Simulation summary

NaNCO [R3m]
functional: DFT-PBEsol
electron effective mass m*: 0.65 m₀

ZnSiN2 [R-3m], +1.6% biaxial strain in the (0001) plane, other dimensions held
functional: mBJ
electron effective mass m*: 0.45 m₀

KYTe2 [R-3m], on the lattice of KLaTe2
functional: LAK
electron effective mass m*: 0.63 m₀

rock-salt SrTe [Fm-3m], at 0.5 GPa
functional: DFT-PBEsol
electron effective mass m*: 0.33 m₀

alpha-cristobalite SiO2
functional: DFT-PBEsol
electron effective mass m*: 0.54 m₀
measured: SiO2 (amorphous): electron mass = 0.5 m_e (film, tunnelling effective mass, thermally grown thin oxide, Fowler-Nordheim tunnelling)

rock-salt SrS [Fm-3m]
functional: DFT-r2SCAN
remark: doubtful: the differences between the cells may be largely numerical noise or rounding
electron effective mass m*: 0.40 m₀

CsAu [Pm-3m], -2.4% uniaxial strain along [001]
functional: PBEsol+D3
remark: doubtful
electron effective mass m*: 0.22 m₀

Li3AgBr4 [Pm-3m]
functional: DFT-PBEsol
electron effective mass m*: 0.25 m₀

ZB InP, +1.2% uniaxial strain along [110]
functional: PBE+D3
electron effective mass m*: 0.05 m₀
measured: unstrained InP (zincblende, F-43m): electron mass = 0.077 m_e (300 K)

CdCS3 [R-3c]
functional: DFT-PBEsol
electron effective mass m*: 0.49 m₀

ScTaO4 [I-4m2], on the lattice of YTaO4
functional: DFT-PBEsol
remark: doubtful
electron effective mass m*: 0.52 m₀

cristobalite-like BPO4
functional: PW91
electron effective mass m*: 0.58 m₀

ordered Sn0.5Si0.5O2 [I-4], -2.4% uniaxial strain along [001]
functional: DFT-PBEsol
electron effective mass m*: 0.60 m₀

Al3PAs2 [P3m1], +2% biaxial strain in the (10-10) plane, other dimensions held
functional: DFT-PBEsol
remark: doubtful
electron effective mass m*: 0.33 m₀

ordered Ga0.25Al0.75Sb [P3m1]
functional: mBJ
electron effective mass m*: 0.12 m₀

CdCSe3 [R-3c]
functional: DFT-PBEsol
remark: doubtful: the gap is so narrow that the bands may be inverted
electron effective mass m*: 0.26 m₀

GaB2N2P [I-4m2], +3.6% biaxial strain in the (001) plane
functional: DFT-PBEsol
electron effective mass m*: 0.42 m₀

cubic BAs [F-43m], +3% biaxial strain in the (001) plane, other dimensions held
functional: DFT-PBE
electron effective mass m*: 0.31 m₀

ordered Cd0.5Zn0.5S [P-4m2], on the lattice of CdZnSe2
functional: DFT-PBE
electron effective mass m*: 0.12 m₀

sphalerite (ZnS)
functional: DFT-PBE
electron effective mass m*: 0.17 m₀
measured: electron mass = 0.3 m_e (zincblende, 298 K)

zinc-blende GaP [F-43m], -2.4% biaxial strain in the (001) plane
functional: PBE+D3(BJ)
electron effective mass m*: 0.31 m₀
measured: unstrained GaP (F-43m): electron mass = 0.34 m_e (minimum on [100] axis, liquid-helium temperature)

antifluorite K2Te, +2% biaxial strain in the (001) plane
functional: DFT-PBEsol
electron effective mass m*: 0.29 m₀

rock-salt BaTe [Fm-3m], +1% biaxial strain in the (110) plane
functional: PBE+D3(BJ)
remark: doubtful
electron effective mass m*: 0.29 m₀

rock-salt CaS [Fm-3m], +0.75% biaxial strain in the (001) plane
functional: DFT-PBEsol
remark: doubtful
electron effective mass m*: 0.41 m₀